Computed values

rev-vdW-DF2//r2SCAN+rVV10 predicts that the reaction O-H* + RuO4 → O-RuO3(OH)* at a full inhibitor layer of (dimethylamino)dimethyl(octyl)silane (bound by SiMe2(nOct)(NMe2) + H* → SiC10H23* + C2H7N; 2.8 per nm²) on amorphous SiO2 with 4.1 OH/nm² (1.45 nm² cell) (remark: not checked against measurements; one patch of a glass that a learned potential made; the slab has a lower form) has a reaction energy to the adsorbed products, relative to the separated reactants of 1.46 eV. rev-vdW-DF2//r2SCAN+rVV10 gives the reaction Ru(tmm)(CO)3 → C7H5O3Ru* + H* (by C-H scission, and then H2O leaves to the gas; Ru(tmm)(CO)3 = tricarbonyl(trimethylenemethane)ruthenium) at a full inhibitor layer of aniline (bound by aniline + OH* → C6H6N* + H2O; 3.6 per nm²) on OH-covered wurtzite CoO(0001) (5.7 bridging OH/nm²) as a model for the native oxide on Co (1.40 nm² cell) (remark: not checked against measurements; other bonds change too; this method nearly closes the oxide's gap) a reaction energy to the adsorbed products, relative to the separated reactants of 0.85 eV.